{"formula": "Si₃H₈ adsorbed on Si-terminated tetragonal WSi₂(112) precovered with 4.8 CH₃ per nm²", "case": "in-plane cell area 1.24 nm²", "xc": "rev-vdW-DF2", "longest Si-H bond length within the adsorbate [Å]": 1.50, "Si-Si bond length within the adsorbate [Å]": 2.35}
{"formula": "Si₂H₆(ads) on Ru(0001) at a preadsorbed hfac coverage of 1.3 nm⁻²", "case": "1.59 nm² cell, hfac: hexafluoroacetylacetonate", "xc": "rev-vdW-DF2", "remark": "an adsorbed state may be short-lived; only a state on top of the layer, and a chemisorbed one may have been missed; it may split as it lands", "longest Si-H bond length within the adsorbate [Å]": 1.50, "Si-Si bond length within the adsorbate [Å]": 2.35}